DFT results

1. Y8AgIn7O24 (P-1), (01-1) surface: r2SCAN specific surface energy 1.1 J/m2
2. BSF (P3c1): optB86b-vdW net magnetic moment μ 0.0 μB/atom
3. TiW2Au (P4/nmm): r2SCAN theoretical electronic band gap 0.0 eV
4. MoHgO<sub>4</sub> (C2/c): HSE06 theoretical electronic band gap 3.5 eV
5. In<sub>5</sub>SbAs<sub>4</sub> (I-4): HSE06 E<sub>form</sub> -0.3 eV/atom
6. AlGaSc<sub>2</sub>Te<sub>6</sub> (P2<sub>1</sub>/m), interstitial hydrogen (H<sub>i</sub>): r2SCAN, against HSE06's band edges donor level below the CBM 0.97 eV, min(E<sub>T</sub> − E<sub>V</sub>, E<sub>C</sub> − E<sub>T</sub>) for the deepest defect level 0.50 eV, acceptor ionization energy 0.50 eV, ΔE<sub>form</sub>(H_i, q = +1) at the VBM 1.30 eV
7. TiMg<sub>2</sub>O<sub>4</sub> (Pnma), (100) surface: r2SCAN E<sub>vac</sub> − E<sub>VBM</sub> 5.9 eV
8. In<sub>3</sub>As<sub>2</sub> (P-3m1): r2SCAN+rVV10 theoretical electronic band gap 0.0 eV
9. SrVTeO6 (P312), (2-1-12) surface: r2SCAN specific surface energy 0.7 J/m2
10. HfSc<sub>3</sub>CsS<sub>6</sub> (P2<sub>1</sub>/m): r2SCAN volumetric mass density 3.92 g/cm3, signed distance to the hull of all other phases (positive above) 58 meV atom⁻¹, cohesion energy 5.36 eV/atom, electronic density of states at the Fermi level N(E<sub>F</sub>) 0.27 per eV per atom
11. Fe4CoSb4 (I4/m): r2SCAN maximum local magnetic moment 2.74 μB, μ_0M_s 0.81 T, magnitude of the spin polarization at the Fermi level 6 %, magnetic energy difference ΔE = E<sub>other</sub> − E<sub>FM</sub> (lowest-energy other order) 16.7 meV per magnetic atom
12. PbSn3Nb4O12F4 (P2/c), (001) surface: r2SCAN+rVV10 specific surface energy 0.8 J/m2
13. MnCu<sub>3</sub>S<sub>4</sub> (P-43m), (211) surface: r2SCAN (remark: may be polar) specific surface energy 0.5 J/m2
14. Bi2In4S9 (P21/m): HSE06+D3 theoretical electronic band gap 2.5 eV
15. Cr<sub>6</sub>InTe<sub>8</sub> (P-3m1), interstitial hydrogen (H<sub>i</sub>): r2SCAN binding energy (BE) of one additional H atom -1.01 eV, relaxation volume Ω<sub>rel</sub> of an interstitial hydrogen atom 7.9 Å³, Δμ<sub>tot</sub> of the cell upon incorporation of a single H atom -0.85 μB
16. Ti<sub>35</sub>ZrN<sub>42</sub> (P1): r2SCAN bulk modulus B 239 GPa
17. Y2Rh2Si (C2/c): r2SCAN net magnetic moment μ 0.0 μB/atom
18. CuAu (I41/amd), (111) surface: r2SCAN specific surface energy 1.2 J/m2
19. PaAs (Fm-3m): r2SCAN elastic shear modulus 64 GPa, E 163 GPa
20. Fe5Ir4Al (Cmmm): r2SCAN E<sub>form</sub> -0.3 eV/atom
21. Cd<sub>3</sub>I<sub>5</sub> (C2/m): r2SCAN+rVV10 net magnetic moment μ 0.0 μB/atom
22. Ta4Rh3 (P6/mmm), (11-21) surface: r2SCAN electron work function 4.4 eV
23. Al<sub>3</sub>LiAs<sub>2</sub>Se<sub>2</sub> (P-4m2), germanium on the arsenic site (Ge<sub>As</sub>): r2SCAN+rVV10, against HSE06's band edges depth of the impurity acceptor level above the top of the valence band 0.89 eV, min(E<sub>T</sub> − E<sub>V</sub>, E<sub>C</sub> − E<sub>T</sub>) for the deepest defect level 0.89 eV
24. Hg<sub>2</sub>Ir<sub>3</sub>Sc<sub>4</sub> (I4/mmm): r2SCAN bulk modulus B 116 GPa